Compound	Case	Functional	Remark	Mean length of the S-W bonds to the surface [Å]	Mean Bader charge of a molecule's largest adsorbed fragment [e]	Change in the cell's dipole moment from the uninhibited surface (positive if its positive end points outward) [e Å]
W(110) (clean surface)	full inhibitor layer of methanethiol (bound by MeSH → CH3S* + ½ H2), supercell area 1.48 nm², surface density 8.1 molecules per nm²	r2SCAN+rVV10	its electronic state is in doubt	2.52	-0.59	1.88